HSE06 gives PtNa2Se2 (space group Cmc2_1, No. 36) (+1.2% uniaxial strain along [010]) a lowest optical phonon at the zone centre (negative if imaginary) of 19.16 cm⁻¹.

HISS+SOC predicts that ZnIr2Si (space group P4/mmm, No. 123) has a volume of 13.1 Å³ per atom.

PBEsol gives RbKNb2O6 (space group I4mm) a formation energy of -2.56 eV per atom.

optB88-vdW gives Pt5W (space group P-62m, No. 189) (+2% uniaxial strain along [1-100]) a density of states within about 0.2 eV of the Fermi level of 1.123 states/eV per atom, an energy relative to the unstrained cell of 4.445 meV/atom and a uniaxial stress, positive in tension of 4.294 GPa.

HSE06 predicts that NiPdGe (space group P4/nmm, No. 129) (-1.5% biaxial strain in the (110) plane) has a density of states within about 0.2 eV of the Fermi level of 0.129 states/eV per atom, an energy relative to the unstrained cell of 6.612 meV/atom and a mean in-plane stress, positive in tension of -5.447 GPa.

vdW-DF2 predicts that BaSbO3 (space group P-1, No. 2) has a formation energy of -2.29 eV per atom.

r2SCAN gives Au2AgNa3F6 (space group C2/m, No. 12) a formation energy of -1.95 eV per atom.

PBEsol predicts that cadmium diphosphide (CdP2) (space group I4_122, No. 98) has an elastic constant C33 of 115.6 GPa, an elastic constant C44 of 42.05 GPa and a Poisson's ratio (Hill average) of 0.282.